First-principles data

We ran r2SCAN on a regular O atom near the interface of SiO2 on Si0.75Ge0.25(001) strained to Si (0.2 Å into the Si0.75Ge0.25 from interface 2, total charge +1, reaction: H in a bond of the channel → H on the interface's O) (remark: one path at one site in one model; more than one step, with one saddle converged; not checked against measurements) and found that its forward reaction barrier is 1.62 eV and its reverse energy barrier is 1.54 eV.
When Ru2Al3 (I4/mmm) (Os2Al3-type structure, in shear on (010) along [100], other stresses relaxed) is calculated with RPBE, the τ_true(γ = 1.4%) is 1.66 GPa, the τ_true(γ = 3.5%) is 4.12 GPa, the τ_true(γ = 7%) is 7.99 GPa, the τ_true(γ = 10.5%) is 11.4 GPa, the τ_true(γ = 14%) is 14.4 GPa and the τ_true(γ = 17.5%) is 17.1 GPa.
We ran r2SCAN with HSE06 band edges on Li on C's site in Si2CN4 (Aea2) and found that its zero-phonon energy for electron capture at a centre of charge +1 is 2.91 eV, its reorganization energy for electron capture by the q = +1 defect is 1.46 eV and its FWHM at room temperature of the luminescence from electron capture by a centre of charge +1 is 0.85 eV.
When ZrSSe (Se-Zr-S upward) on ZrSe₂, AbC AcB stacked heterobilayer (site letters run upward, cations lowercase and anions uppercase, layers constrained to equal in-plane lattice constants) is calculated with HSE06 on r2SCAN+rVV10 geometries (remark: not checked against measurements), the valence-band maximum (VBM) at Γ vs. vacuum above the slab is -5.984 eV, the contribution of layer 1 from the bottom to the valence band maximum is 99 %, the contribution of layer 2 from the bottom to the valence band maximum is 1 %, the E_CBM(M) − E_vac (top side) is -4.914 eV, the wavefunction weight on layer 1 from the bottom at the conduction band edge E_c is 7 % and the wavefunction weight on layer 2 from the bottom at the conduction band edge E_c is 93 %.